Computed values

The reaction SiMe3(NMe2) → SiMe3* + NMe2* (opening one of the surface's Si-O bonds; SiMe3(NMe2) = (dimethylamino)trimethylsilane) on (101) surface of α-cristobalite SiO₂ with 4.9 Si–H bonds per nm² (1.63 nm² supercell) was studied in rev-vdW-DF2//r²SCAN+rVV10 (remark: r2SCAN+rVV10 missed its lab check on barriers), where its barrier height measured from the adsorbed state equals 1.80 eV and its energy of the transition state with respect to the separated reactants equals 1.41 eV.

The etch step (*Si)GeH2Cl + HCl(g) → *SiH + GeH2Cl2(g) (HCl breaking the last Ge-Si back bond) on Si(111) surface with each topmost Si atom bonded to one H atom (1.15 nm² surface cell) was studied in r²SCAN+rVV10 (remark: this method missed its lab check on barriers), where its barrier height ΔE‡ above the adsorbed pre-reaction complex equals 1.83 eV, its energy of the transition state with respect to the infinitely separated reactants equals 1.56 eV and its reverse barrier from the adsorbed products equals 1.95 eV.